binary-encounter-Bethe (BEB) theory on G0W0 levels//ωB97X-D3(BJ) run on gaseous InMe2, name: dimethylindium (remark: not checked against measurements) finished: Maxwellian electron-impact ionization rate coefficient at T_e = 2 eV = 8.4e-16 m³/s, Maxwellian electron-impact ionization rate coefficient at T_e = 3 eV = 4.5e-15 m³/s, Maxwellian electron-impact ionization rate coefficient at T_e = 5 eV = 2.2e-14 m³/s, Maxwellian electron-impact ionization rate coefficient at T_e = 10 eV = 9.3e-14 m³/s
DFT (r2SCAN) run on Ga substituting for As near the interface of Al2O3 with As-terminated GaAs(001), 9.4 Å into the GaAs from interface 2, the lower As-terminated (001) face of GaAs against Al2O3, at a site bonded to 4 Ga (remark: one site in one model; shallow levels aren't counted) finished: q(E_F = E_VBM), GaAs = 0.00 e, stable charge state for the Fermi level at the GaAs conduction band minimum = -2 e
r2SCAN on r2SCAN+rVV10 geometries run on bare Ge(100), with buckled dimers (p(2×2)), C atom (bonded to H, 2 C and Pt) of intact adsorbed Pt(MeCp)Me3, coverage 0.78 per nm² (remark: partly dissociated, with a bond stretched by over 18%; at best metastable, as a reacted form is lower; less sure, as electrons probably drifted into a level that the hole pulls down) finished: QTAIM charge of C in the presence of the core hole, including the hole's charge = -1.22 e, core-hole-induced increase in the adsorbate's Bader electron count (overestimates CT) = 0.40
transition-state theory on HSE06//r2SCAN+rVV10 with r2SCAN+rVV10's prefactor run on isolated In atom on the clean (10-10) surface of wurtzite-phase ZnO (remark: the same calculation in r2SCAN+rVV10 missed its lab check on barriers; the program warned about an electronic state; only a scale, as the barrier is under 3 kT) finished: hopping rate per path in the easiest direction at 250 °C = 9.6e+10 s⁻¹, hopping rate per path in the easiest direction at 400 °C = 1.8e+11 s⁻¹
r2SCAN+rVV10 run on one N atom on freestanding graphene with an SW defect (remark: r2SCAN+rVV10 missed the one such barrier measured; bonds of the sheet break open; a trap on the path costs more to leave; only between two bound sites, not for getting free; leaving the opening costs more) finished: energy barrier from its landing spot through the sheet to the opposite side = 1.35 eV
RPBE//rev-vdW-DF2 run on reaction Ni(CH2CHCH2)Cp(g) + 3/2 CH3OH(g) → Ni(s) + 8/3 CH3CHCH2(g) + 3/2 CO(g) (remark: this method missed its lab check, putting depositions too far uphill) finished: electronic energy of reaction = -0.39 eV, ΔG_rxn (200 °C, each gas at 1 bar) = -1.95 eV, ΔG_rxn (300 °C, each gas at 1 bar) = -2.25 eV, ΔG_rxn (400 °C, each gas at 1 bar) = -2.55 eV
r2SCAN+rVV10 run on dimerized Si(100)-(2×1) with one terminal Si-Br bond per dimer atom, etch step (*Si)2SiBr2 + F2(g) → (*Si)SiBr2F + *SiF (F2 breaking the Si-Si back bond; once the site has reacted with 1 Br2), cell area 1.18 nm² (remark: not checked against measurements; includes the strain of a crowded layer; one ligand starts as a bridge to another atom; other bonds change too) finished: ΔE (separated reactants → product) = -8.26 eV
TASK run on an O vacancy near the interface of SiO2 on the polar faces of GaN, 2.5 Å into the amorphous SiO2 from interface 1, the Ga face, (0001), of GaN against SiO2 (remark: one site in one model; the defect moves or rebonds away from this site; the same calculation in HSE06 missed its lab check) finished: thermodynamic charge transition level ε(+2/0) referenced to the GaN valence band maximum = 1.27 eV